Computed values

As measured, AlN (P63mc) has an electron affinity of 1.9 eV. Within AM05, the (11-20) surface of wurtzite AlN [P63mc] (6.3 Å film) is found to have an EA of 2.97 eV.

SnGeS4 [I-4] was studied in GGA-PBEsol, where its formation enthalpy equals -0.34 eV per atom.

Within GGA-PBE, the (11-20) surface of InGaTe2 [R-3m] (8.5 Å film) is found to have an electronic density of states near the Fermi level (within about 0.2 eV) of 0.405 states/eV per atom.

The (111) surface of K2PdCl6 [Fm-3m] (23.0 Å film) was studied in LDA, where its ionization energy equals 7.02 eV.